Simulation summary

CNZr$_3$, (0001)-oriented film, about 10 Å thick, with O for the outermost C by PBEsol -> computed energy band gap 0.0 eV
4H-Ag (P63/mmc), (0001) surface, 7.0 Å film by LDA -> mean density of states in a window of roughly ±0.2 eV centred on E$_F$ 0.307 states/eV per atom
(010) Mo$_2$Si$_8$TaW surface (Cmm2), 3.9 Å film by PBEsol -> average nearest-neighbor distance 2.484 Å, film thickness t from the outermost nuclear positions 2.457 Å, minimum interatomic distance 2.434 Å
(010) ordered W$_{0.75}$Mo$_{0.25}$Si$_2$ surface (Cmmm), 3.9 Å film by PW91 -> electron work function 4.5 eV
SnSiO4 (Cmmm), (010) surface, 16.3 Å film by PBE -> average nearest-neighbor distance 1.860 Å, film thickness t from the outermost nuclear positions 15.42 Å, minimum interatomic distance 1.758 Å
(11$\bar{2}$0) AsBiGaIn surface (R3m), 8.8 Å film by HSE06+D4 -> E$_{vac}$ − E$_{CBM}$ 3.6 eV
L12 LaPb$_3$ by PET-OMat-S (machine-learned potential) -> isotropic aggregate V$_P$ 2.581 km s⁻¹, polycrystalline shear wave velocity 1.320 km s⁻¹, Debye temperature (elastic) 140.2 K
alpha-MgH2 (P42/mnm) by r2SCAN -> a 4.485 Å, c-axis length 2.997 Å; vs measured: a = 4.501, c = 3.01 Å (α, rutile)
(001) ordered Ge$_{0.4}$Si$_{0.6}$ surface (C2/m), 10.6 Å film, hydrogen-capped by HSE06@PBE -> VBM depth below vacuum 5.3 eV
Co$_2$Rh (P$\bar{3}$m1) by SevenNet-0 (machine-learned potential) -> ΔE$_f$ 0.1 eV/atom
TiNiSi2 (Pmmm), Nb substituting for Ti, 1 in 8 by PBEsol -> mean density of states in a window of roughly ±0.4 eV centred on E$_F$ 0.502 states/eV per atom
GeSSe (P3m1), antimony-on-germanium substitution, 1 in 9 by r²SCAN+D3(BJ) -> substitution energy 0.2 eV
BN (P-6m2), sheet, 2 layers by LDA (remark: doubtful) -> E$_{vac}$ − E$_{CBM}$ 1.8 eV; vs measured: BN (cubic, F-43m): electron affinity -0.3 eV
ordered ThSi$_{0.5}$Ge$_{0.5}$ (Pmc2$_1$) by PBEsol -> V/N 24 Å^3/atom
(001) silicon surface (C2/m), 4.7 Å film, hydrogen-capped by PBEsol -> computed energy band gap 1.7 eV; vs measured: bulk Si (phase not stated): band gap 1.17 eV (near 0 K)
Al$_3$BGaIn$_4$N$_{12}$Sc$_3$ (P3), neutral indium vacancy defect (site 3 of 4), 24-atom cell by r²SCAN+rVV10 -> total magnetization of the cell 3 Bohr magnetons, largest local spin magnetic moment μ$_{spin}$ 0.656 Bohr magnetons